At the r2SCAN meta-GGA level, oxygen interstitial defect in a-In-Zn-O, In/Zn = 1/3 (charge -2, as an oxide ion, with O bonded to Zn at 1.95 Å, Zn at 1.98 Å, In at 2.16 Å) (remark: a learned potential made the glass) shows a highest local vibrational mode frequency of the defect (harmonic, frozen host) of 502 cm⁻¹ and a Bader charge q_Bader of that O of -1.30 e.